Computed values

At the transition-state theory on rev-vdW-DF2//r2SCAN+rVV10 (no better than guessing on published processes) level, the initial uptake of (2,4-dimethylpentadienyl)(ethylcyclopentadienyl)ruthenium with no inhibitor on clean TiN(100) versus amorphous SiO₂ with a surface OH density of 4.1 per nm² (at 10 Pa precursor) (remark: this method missed its lab check on sticking probabilities; first steps on ideal surfaces, not a film's selectivity; one patch of a glass that a learned potential made; the limits are for a further step that takes 1 s or no time; the slab has a lower form; this approach missed its lab check on selectivity; uptake on SiO2 is rough; uptake on TiN(100) may be too high) shows a lower limit of log10 of the uptake rate on TiN(100) over that on SiO2 (150 °C) of -10.3, a lower limit of log10 of the uptake rate on TiN(100) over that on SiO2 (250 °C) of -2.9, a lower limit of log10 of the uptake rate on TiN(100) over that on SiO2 (350 °C) of -4.1, a upper limit of log10 of the uptake rate on TiN(100) over that on SiO2 (150 °C) of 2.4, a upper limit of log10 of the uptake rate on TiN(100) over that on SiO2 (250 °C) of 1.2 and a upper limit of log10 of the uptake rate on TiN(100) over that on SiO2 (350 °C) of 0.0.